compound	symmetry	system	method	remark	ionization energy [eV]
YCr(BO3)2	R-3, #148	(10-14)-oriented surface	r²SCAN	-	5.8
zircon-type hafnium silicate	-	(100)-oriented surface	r²SCAN	-	7.8
Au2O3 (gold(III) oxide)	Fdd2, #43	(100)-oriented surface	r²SCAN	-	6.5
zinc silicate-III	Pnma, #62	(210)-oriented surface	r2SCAN+rVV10	-	7.3
xenotime-type dysprosium arsenate	-	(100)-oriented surface	r²SCAN	4f levels left out	7.8
Hg4BeS5	I-4	(100) surface	r²SCAN	-	5.8
SrCdZn2O4	I-42m, #121	(110)-oriented surface	r²SCAN	-	5.5
Tl2Te3O7	P-1	(01-2) surface	r²SCAN	-	6.2
YAlTe3	Ama2, #40	(010)-oriented surface	r2SCAN+rVV10	-	5.7
LuCuS2	P6_3/mmc, #194	(0001)-oriented surface	r²SCAN	-	5.4
wurtzite CdO	P63mc	(10-10) surface	r²SCAN	-	5.7
LiTlPbO4	Imma, #74	(110)-oriented surface	r²SCAN	-	6.2
Tl2GeS3	P-1, #2	(100)-oriented surface	r²SCAN	-	5.2
Tl5NdS4	C2/m, #12	(001)-oriented surface	r²SCAN	4f levels left out	4.6
ZnIn2SnSb4	I-42m, #121	(102)-oriented surface	r2SCAN+rVV10	-	4.7
AgBe2GaS4	I-42m, #121	(102)-oriented surface	r²SCAN	-	5.8